DFT results

[DFT (PBEsol)] the Σ61 (954)[-111] symmetric tilt grain boundary in fcc Rh (remark: not checked against measurements): W_sep (work of separation) = 4.24 J/m^2
[r2SCAN meta-GGA] D023 Al3Zr(114) / 2.6 O atoms per nm² / D023 Al3Zr(114) junction, bottom layer named first, in-plane close-packed rows parallel, upper lead aligned with lower lead (remark: this method missed its lab check; an idealized interface): work of separation for the easiest cleavage plane = 2.39 J/m^2
[DFT (PBEsol)] Σ3 (111)[1-10] symmetric tilt grain boundary in fluorite CoSi2 (remark: not checked against measurements; may include another fault beside the boundary; a lower structure may exist; the cut leaves faces that lie above the crystal's plain ones): W_sep (work of separation) = 3.23 J/m^2
[r2SCAN meta-GGA] Σ17 (410)[001] symmetric tilt grain boundary in L12 Al3Sc (remark: not checked against measurements): W_sep (work of separation) = 2.25 J/m^2